DFT results

- (40-1) MnH4P2O5 surface (Cc): r²SCAN+U+rVV10 surface energy 0.23 J m⁻²
- YIn2(PO4)3 (Imma), (100) surface: r²SCAN ionization energy 8.11 eV
- MoGeSi (Cmcm), interstitial H: r²SCAN binding energy of an extra hydrogen atom to the host lattice -1.20 eV, volume occupied by a single inserted H atom 3.9 Å3, difference in total cell magnetic moment (with minus without one interstitial H atom) 0.00 μ_B
- Sc6S7 (P-3): r²SCAN+rVV10 magnetic moment per atom 0.00 μ_B/atom